Within DFT (r2SCAN), Sc₃ZnO (110) (Pm3̄m, #221) (terminated by 2 Sc, with ScZnO beneath) is found to have a work function φ of 2.96 eV.
Within DFT (r2SCAN), Ag₂Al₂Se₃S (110) (C2, #5) (Ag-terminated, with Se beneath and, on the other side, Se-terminated, with Al beneath) is found to have a surface energy γ̄ (mean of top and bottom surfaces) of 0.42 J m-2 and an azimuthally averaged mean surface stress (tensile > 0) of 0.1 N/m.
Within r²SCAN+rVV10 with HSE06 band edges, P on S's site in RbPaS3 (Pm-3m) (in the growth that favours it most) is found to have an E_form (E_F at midgap) of 1.38 eV.
Within r²SCAN with HSE06 band edges, a europium dopant on a strontium site in SrBe₂N₂ (I4/mcm, #140) is found to have a luminescence band width at 300 K for capture of an electron by the defect with charge +1 of 0.45 eV.
Within DFT (r2SCAN), the (112) surface of BaSr2GaO4F (I4/mcm) (ending in half a plane of Ba2Sr2O2 over 2 O) is found to have a mean tensile surface stress (τ_11 + τ_22)/2 of 0.1 N/m.
N on O's site in BaTiO3 (C2221) (site 8c at 0.25 0.08 0.08) was studied in r²SCAN with HSE06 band edges (remark: further charges may be stable), where its number of unpaired electrons per defect of charge +3 equals 2, its number of unpaired electrons per defect of charge +2 equals 1 and its number of unpaired electrons per defect of charge -1 equals 0.00.
Within DFT (r2SCAN), a single Si ↔ Zn site swap in Ca₂AuZn₄Si₃ (P4̄m2, #115) (charge: 0) is found to have an antisite pair formation energy (nearby sites) of -0.18 eV.
Within DFT (r2SCAN), a randomly mixed alloy of NiAl₁₋ₓZnₓ (x = 0.767) (Pm3̄m, #221) is found to have an average volume per atom of 11.6 Å3/atom.